## Cu$_{2}$VTeS$_{3}$ [Cm], (001)-plane biaxial strain: +1.5%, cell clamped out of plane
vdW-DF-cx results
mean density of states in a window of roughly ±0.2 eV centred on E$_{F}$: 0.559 states/eV per atom
elastic strain energy: 2.715 meV/atom
mean in-plane stress σ$_{∥}$ (positive = tensile): 1.290 GPa

## HfGe [Cmcm]
HSE06 results
mean density of states in a window of roughly ±0.2 eV centred on E$_{F}$: 0.285 states/eV per atom

## HfTiSe$_{2}$Te$_{2}$ [P$\bar{3}$m1]
r2SCAN+D3(BJ)+SOC results
mean density of states in a window of roughly ±0.2 eV centred on E$_{F}$: 0.418 states/eV per atom

## HfMoNi$_{6}$ [P$\bar{6}$m2]
LDA results
mean density of states in a window of roughly ±0.2 eV centred on E$_{F}$: 0.737 states/eV per atom

## ZrTiSi [Fmmm]
SOGGA results
mean density of states in a window of roughly ±0.2 eV centred on E$_{F}$: 0.682 states/eV per atom

## MgLu$_{2}$N [P6$_{3}$/mmc], in the MgSc$_{2}$N lattice
TASK results
mean density of states in a window of roughly ±0.2 eV centred on E$_{F}$: 0.795 states/eV per atom

## SiGe [R3]
GFN1-xTB (tight binding) results
mean density of states in a window of roughly ±0.2 eV centred on E$_{F}$: 0.103 states/eV per atom

## YRuAl$_{2}$ [Cmcm], in the YCoAl$_{2}$ lattice
r2SCAN results
mean density of states in a window of roughly ±0.2 eV centred on E$_{F}$: 0.636 states/eV per atom

## Ir2RhZn [I-4m2]
r2SCAN-L results
mean density of states in a window of roughly ±0.2 eV centred on E$_{F}$: 0.621 states/eV per atom
avg. Fermi velocity v$_{F}$: 4.123 10⁵ m/s

## BaSr$_{2}$Ga [P4/mmm]
PBEsol results
mean density of states in a window of roughly ±0.2 eV centred on E$_{F}$: 1.216 states/eV per atom
avg. Fermi velocity v$_{F}$: 2.599 10⁵ m/s
Hill-averaged shear modulus G$_{H}$: 11.30 GPa
E$_{VRH}$: 27.66 GPa
C$_{11}$: 36.03 GPa
C$_{12}$: 7.09 GPa

## CaZn$_{2}$In [P4/mmm]
r2SCAN results
mean density of states in a window of roughly ±0.2 eV centred on E$_{F}$: 0.474 states/eV per atom
Drude ħω_p (rms average over x, y and z): 7.660 eV
unscreened plasma energy in the basal plane: 7.116 eV
c-axis unscreened plasma energy: 8.646 eV
ρ × λ (directional average): 8.653 10⁻¹⁶ Ω m²
(ρλ)_ab: 9.714 10⁻¹⁶ Ω m²

## Mg$_{2}$ScPb [P4/mmm], in the Mg$_{2}$ScSn lattice
r2SCAN+SOC results
mean density of states in a window of roughly ±0.2 eV centred on E$_{F}$: 0.366 states/eV per atom
avg. Fermi velocity v$_{F}$: 6.261 10⁵ m/s